Calculated properties

Task: estimate the DFT-r2SCAN result for Mg2Ir5GaB2 (P4/mbm).
Answer: ΔE_f -0.6 eV atom⁻¹

Q: What does DFT-r2SCAN give for HfZrC (C2/m)?
A: The ΔE_f is -0.7 eV atom⁻¹.

Task: estimate the r2SCAN+rVV10 result for Cd₂GeSiAs₄ (I-4).
Answer: ΔE_f -0.2 eV atom⁻¹

Task: estimate the DFT-r2SCAN result for NaCdAlF6 (Pnma).
Answer: ΔE_f -3.2 eV atom⁻¹

Task: estimate the DFT-r2SCAN result for LuCoSn (Pnma).
Answer: ΔE_f -0.4 eV atom⁻¹

Task: estimate the DFT-r2SCAN result for rock-salt protactinium monocarbide.
Answer: ΔE_f -0.6 eV atom⁻¹

Task: estimate the DFT-r2SCAN result for Sr₂PdO₃ (Immm).
Answer: ΔE_f -2.3 eV atom⁻¹

Task: estimate the DFT-r2SCAN result for SrTi2Sb2O (P4/mmm).
Answer: ΔE_f -1.5 eV atom⁻¹

Task: estimate the DFT-r2SCAN result for ScTi2Ga4 (I4/mmm).
Answer: ΔE_f -0.6 eV atom⁻¹

Q: What does DFT-r2SCAN give for Fe₃Co₂In₃ (R3m)?
A: The ΔE_f is 0.2 eV atom⁻¹.

Q: What does DFT-r2SCAN give for Fe₅Ni (P-3m1)?
A: The ΔE_f is 0.0 eV atom⁻¹.

Q: What does DFT-r2SCAN give for Hf2Sn (Pnma)?
A: The ΔE_f is -0.4 eV atom⁻¹.

Q: What does DFT-r2SCAN give for AlSiCN (P3m1)?
A: The ΔE_f is -0.9 eV atom⁻¹.

Task: estimate the DFT-r2SCAN result for Nb₄Sn₃ (I-43d).
Answer: ΔE_f 0.0 eV atom⁻¹

Task: estimate the r2SCAN+rVV10 result for Sc₅GaTe₄ (I4/m).
Answer: ΔE_f -1.2 eV atom⁻¹

Task: estimate the DFT-r2SCAN result for YZr₄N₄ (I4/m).
Answer: ΔE_f -1.7 eV atom⁻¹